Calculated properties

| compound | space group | system | method | surface formation energy [J m⁻²] |
|---|---|---|---|---|
| PdNi3 | R-3m | (11-20) surface, 5.1 Å film | PBEsol | 2.3 |